Computed values

formula; space group; system; method; remark; result; measured
Ga3Al2N2Sb3; R3m; -; DFT (r2SCAN); -; "ρ_calc 5.072 g/cm^3; mean nearest-neighbour (NN) spacing 2.237 Å; cell parameter a 3.888 Å; length of lattice vector c 49.25 Å; mean bond length between the Sb site and its 4 nearest neighbours 2.591 Å"; -
Ru2IrAg; Pmmm; -; rev-vdW-DF2; -; mean atomic volume 14.6 Å³ per atom; -
Fe3CoSn8; P422; -; PET-OMat-S (machine-learned potential); not the ground state; ΔE_f -0.01 eV/atom; -
CsScSe2; R-3m; -; hybrid DFT (HSE06); -; theoretical smallest valence-to-conduction band gap at the same k-point 2.943 eV; -
LiYPtSi; F-43m; -; hybrid DFT (HSE06); -; theoretical band gap E_g 1.28 eV; -
ZrGaAl2; I4/mmm; -; DFT (LDA); -; Debye characteristic temperature from elastic data 519.9 K; -
TaPt; Pmma; -; hybrid DFT (HSE06); -; lowest optical-branch frequency at the BZ center (negative for an imaginary mode) 49.54 cm⁻¹; -
Heusler ZrRu2Sn; -; -1% biaxial strain parallel to (001); HISS; without LO-TO splitting; highest Γ-point phonon frequency 244 cm⁻¹; -
AuInSn; F-43m; -; DFT-PBEsol; -; "density of states within about 0.2 eV of the Fermi energy 0.346 states/eV per atom; average v_F 10.68 10⁵ m/s; Hill shear modulus 16.80 GPa; Hill-averaged Young's modulus 46.90 GPa; C11 99.32 GPa; C12 62.58 GPa"; -
LaPdSi; I41md; -; hybrid DFT (HSE06); -; lowest optical-branch frequency at the BZ center (negative for an imaginary mode) 74.16 cm⁻¹; -
Zr3SSe3Te2; P3m1; -; rVV10; -; lowest optical-branch frequency at the BZ center (negative for an imaginary mode) 19.25 cm⁻¹; -
CdGa3; P4/mmm; -; DFT-PBEsol; -; incompressibility 60 GPa; -
In4BiSb2Se; I-42m; +2% biaxial strain in the (100) plane, other dimensions held; PET-OMAD-S (machine-learned potential); -; "E_strain 6.931 meV atom⁻¹; mean biaxial stress (tension positive) 1.466 GPa"; -
MgZn3S2Te2; Pm; -; DFT (r2SCAN); -; "cell parameter a 6.676 Å; b-axis lattice constant 4.088 Å; length of lattice vector c 7.249 Å; ρ_calc 4.530 g/cm^3; mean nearest-neighbour (NN) spacing 2.442 Å; conventional unit cell angle β 90.43 degrees"; -
CuPS3; P42/mnm; uniaxial strain ε = +3.6% along [001]; r2SCAN+D4; -; mean atomic volume 20.4 Å³ per atom; -
ScHf2Ir3; P4/mmm; -; hybrid DFT (HSE06); -; incompressibility 196 GPa; -
TiSb2O6F2; P-3; -; rVV10; -; ΔE_f -1.89 eV/atom; -
SeP2O6F2; P-3; -; rVV10; -; "hole effective mass m_h* harmonically averaged over directions 4.554 m₀; Hill shear modulus 22.89 GPa; Hill-averaged Young's modulus 54.31 GPa; C11 87.62 GPa; C12 9.57 GPa"; -
ScYN2; Cmmm; -; PET-OMAD-S (machine-learned potential); -; incompressibility 172 GPa; -
NbRuIr2; P4/mmm; -; HISS+SOC; -; mean atomic volume 14.4 Å³ per atom; -
ordered In0.5Ga0.5As0.5Sb0.5; P3m1; -; DFT (r2SCAN); -; density of states within about 0.2 eV of the Fermi energy 0.074 states/eV per atom; -
ordered TiPtSn0.25Si0.75; I-42m; -; DFT-PBEsol; -; incompressibility 171 GPa; -
NaAlAsH; P63mc; at 9 GPa; DFT-PBEsol; -; theoretical smallest valence-to-conduction band gap at the same k-point 2.608 eV; -
IrAg5; Cmmm; -; PET-OMat-S (machine-learned potential); -; lowest optical-branch frequency at the BZ center (negative for an imaginary mode) 94.32 cm⁻¹; -
CaMnS2O8; C2/m; -; AM05+U+SOC; doubtful; electron effective mass m* 0.54 m₀; -
ScPtPd2; P4/mmm; at 10 GPa; DFT (r2SCAN); -; "cell parameter a 3.920 Å; length of lattice vector c 3.889 Å; ρ_calc 12.58 g/cm^3; mean nearest-neighbour (NN) spacing 2.761 Å"; -
half-Heusler YPtSb; -; -; DFT-PBEsol; -; "lowest optical-branch frequency at the BZ center (negative for an imaginary mode) 132.3 cm⁻¹; direction-averaged lattice contribution to the thermal conductivity at 300 K 5.310 W m⁻¹ K⁻¹; isotopically pure lattice thermal conductivity κ_pure at 300 K, averaged over x, y and z 5.332 W m⁻¹ K⁻¹"; -
BaPb2F6; Immm; at 2.5 GPa; hybrid DFT (HSE06); -; theoretical smallest valence-to-conduction band gap at the same k-point 6.291 eV; -
BaO; F-43m; -; r2SCAN-L; -; theoretical smallest valence-to-conduction band gap at the same k-point 3.493 eV; BaO (NaCl type, Fm-3m): smallest direct gap = 3.98 eV (single crystal, 2 K, direct gap at X point)
AsSBr; P63mc; -; rev-vdW-DF2; -; lowest optical-branch frequency at the BZ center (negative for an imaginary mode) 23.30 cm⁻¹; -
KRb2Sc3Te6; Cm; -; DFT (r2SCAN); -; ΔE_f -1.48 eV/atom; -
hcp Ru; -; uniaxial strain ε = -3% along [11-20]; EAM (force field); -; "E_strain 16.98 meV atom⁻¹; uniaxial stress (tension positive) -12.34 GPa"; -